Simulation summary

We ran HISS on N on O's site in amorphous In-Ga-Zn oxide (In:Ga:Zn = 1:1:2) (at an O site originally bonded to Zn at 1.96 Å, Zn at 1.97 Å, Zn at 2.12 Å, In at 2.17 Å, Fermi level at the conduction band minimum, against ½N2 and ½O2) (remark: a learned potential made the glass; not checked against measurements, and a related check on crystals missed; a single hole may be bound too weakly; one site in one model) and found that its formation energy in charge state 0 is 4.65 eV.
When gaseous V(NEtMe)2⁺ (cation of: bis(ethylmethylamido)vanadium) is calculated with ωB97M-V//ωB97X-D3(BJ), the ground-state spin multiplicity (2S + 1) is 3.
When the reaction O-H* + Ru(chd)(CO)3 → O-Ru(CO)3(chd·H)* (Ru(chd)(CO)3 = tricarbonyl(1,3-cyclohexadiene)ruthenium) at a full inhibitor layer of acetic acid (bound by AcOH + OH* → C2H3O2* + H2O; 3.4 per nm²) on non-crystalline SiO2 with 4.1 surface OH groups per square nanometer (1.45 nm² cell) is calculated with r²SCAN+rVV10 (remark: one patch of a glass that a learned potential made; the slab has a lower form), the length of the reacting H–C bond in the transition-state structure is 1.44 Å, the length of the reacting Ru–O bond in the transition-state structure is 2.32 Å, the length of the reacting O–H bond in the transition-state structure is 1.32 Å and the length of the reacting Ru–C bond in the transition-state structure is 2.26 Å.
When an O atom (bonded to 3 Ga at 1.80 to 1.91 Å) in non-crystalline Ga2O3 (defect-free, quenched sample 4) is calculated with r²SCAN with semicore states (remark: such values missed their lab check; a learned potential made the glass), the C_Q (e²qQ/h) of ¹⁷O is 5.15 MHz.
We ran HISS on a-In2O3:H_i (180-atom sample no. 7) (remark: a learned potential made the glass; the activation energy is too high, to judge by measurements) and found that its long-range E_m from the lowest-energy site in the +1 charge state is 1.25 eV.
When an O atom (bonded to 2 Ga and 1 Zn; 2.61 Å from the defect) at an O vacancy (charge 0; the missing O was bonded to 2 In and 1 Ga; nearest metals Ga at 1.6 Å, In at 1.7 Å, In at 2.2 Å, Zn at 2.7 Å and Ga at 2.7 Å) in amorphous phase of In-Ga-Zn-O with 1:3:2 cation stoichiometry is calculated with r2SCAN meta-GGA (remark: not checked against measurements; a learned potential made the glass; with the core hole its sign may differ), the initial-state chemical shift of the O 1s binding energy from its mean in the defect-free film is 0.08 eV and the initial-state O 1s core-level binding energy shift relative to the same atom in the defect-free structure is -0.08 eV.
When the reaction Rh(hfac)(CO)2* + O* → Rh(hfac)(CO)* + CO2* on Rh(111) (hfac: hexafluoroacetylacetonate) is calculated with r²SCAN+rVV10//rev-vdW-DF2 (remark: this method puts whole depositions too far uphill; the slab's lower magnetic state isn't used), the ΔE of reaction with adsorbates at infinite separation is 1.32 eV.
When N(CH3)2 adsorbed on Al-terminated γ-TiAl(110) (1.37 nm² cell) is calculated with r²SCAN+rVV10//rev-vdW-DF2 (remark: not checked against measurements; the slab's lower magnetic state isn't used), the adlayer energy of formation normalized per adsorbate, 5.1 adsorbates per nm², reference gases CH4, NH3 and H2 is 1.48 eV and the adlayer energy of formation normalized per adsorbate, 5.8 adsorbates per nm², reference gases CH4, NH3 and H2 is 1.65 eV.
We ran harmonic transition-state theory on RPBE//rev-vdW-DF2 on the reaction MoCp2Cl2* + AlH2* → MoCp2Cl* + AlH2Cl* on Mo(110) (remark: the path may rise further; the barrier may be far too high, as the path may not begin at the reactant's lowest pose; only an estimate, as no saddle converged) and found that its log₁₀(k_1/s⁻¹), forward step, per site with θ = 1 for each adsorbed reactant, T = 200 °C is 5.1, its log₁₀(k_1/s⁻¹), forward step, per site with θ = 1 for each adsorbed reactant, T = 300 °C is 6.4, its log₁₀(k_1/s⁻¹), forward step, per site with θ = 1 for each adsorbed reactant, T = 400 °C is 7.3 and its log10(k_rev/s⁻¹) at 300 °C, per site at unit coverages is -16.2.
When the gas-phase dissociation Te(OH)(OEt)⁻ → Te(OEt) + OH⁻ is calculated with ωB97M-V//ωB97X-D3(BJ) (remark: not checked against measurements), the dissociation energy D_0 is 2.21 eV.
We ran GGA-PBEsol on polar orthorhombic (Pca21) Hf0.5Zr0.5O2 with Sr on 9.38% of the cation sites and compensating vacancies on 4.69% of the O sites (stress-free, one quasi-random Zr15Hf14Sr3O61 cell, single domain, axis 1 the long one and 3 along the polarization as counted from fluorite) (remark: not checked against measurements) and found that its e33 is -1.13 C/m², its e31 is -0.48 C/m², its e32 is -1.02 C/m², its e15 is 0.14 C/m² and its e24 is 0.64 C/m².
When initially clean monoclinic HfO2(-111) with 1.5 HCl per nm² adsorbed (1.31 nm² cell) is calculated with HSE06//r²SCAN+rVV10, the change in vacuum level on surface modification, aligned to the potential in the slab interior is 0.08 eV.
We ran HSE06 on r²SCAN geometries on an In atom (bonded to 5 O at 2.03 to 2.40 Å) in amorphous phase of In-Ga-Zn-O with 3:1:2 cation stoichiometry (defect-free, quenched sample 1) (remark: such values missed their lab check, which had only other elements; a learned potential made the glass) and found that its C_Q(¹¹⁵In) is -380 MHz.
When a C atom (in C14H17Ru; bonded to 3 H and C) of the adsorbed product of the step Ru(EtCp)2 → C14H17Ru* + H* (Ru(EtCp)2 dissociates at a C-H bond of an ethyl's CH3) on (2×2) phase of fcc-site O on Ir(111) at 1/4 ML coverage (coverage 0.98 per nm²) is calculated with RPBE ΔSCF on r²SCAN+rVV10 geometries (remark: not checked against measurements; the product may have lower forms), the core-level C 1s binding-energy shift (relative to C bonded to 3 H and C in gaseous Ru(EtCp)2, after adding the adsorbate-free surface's work function) is -0.48 eV.
When Li on Zn's site next to interstitial H in InGaZnO4 (P2/m) (Ga and Zn ordered in rows, charge 0, C1 symmetry, atom: the defect's H, with 1 O and 1 Li as neighbours) is calculated with r2SCAN meta-GGA, the on-site force constant along the stiffest axis (all other atoms fixed) is 32.1 eV/Å², the second-largest eigenvalue of the single-atom Hessian (all other atoms frozen) is 5.29 eV/Å², the on-site force constant along the softest direction (all other atoms fixed) is 3.82 eV/Å² and the ΔZPE (H − D, harmonic approximation) is 91 meV.
When gaseous PbMe2 (name: dimethyllead) is calculated with PBE0-D3(BJ)//ωB97X-D3(BJ) (remark: not checked against measurements), the vertical ionization energy is 7.91 eV, the adiabatic ionization energy is 7.60 eV, the vertical electron affinity EA_v is 0.58 eV, the AEA is 0.68 eV and the anion VDE is 0.69 eV.